Computed values

Calculations on KNaIr₄Zn₂Ge₄ (Pmma) with r2SCAN+rVV10, with faces that a learned potential relaxed and DFT didn't yield an E_form of a 5 nm particle from MLFF-relaxed slabs not re-relaxed in DFT of -0.189 eV/atom.